Formula & Space group & Case & Method & Incorporated H content x (atoms/f.u.) \\
\hline
YScCu$_2$Ge$_2$ & P-3m1, #164 & element: H & the filling of voids (a learned potential's choice of filling) & 2 \\